gaseous Ge(dmae)2⁺, doublet, cation of: bis(2-dimethylaminoethoxo)germanium; ωB97X-D3(BJ); Hirshfeld charge of the germanium atom: 0.45 e; Hirshfeld charge on each 2-dimethylaminoethoxo ligand: 0.27 e; Hirshfeld ρ<sub>s</sub>(Ge): 0.56; Hirshfeld spin population on each 2-dimethylaminoethoxo ligand: 0.22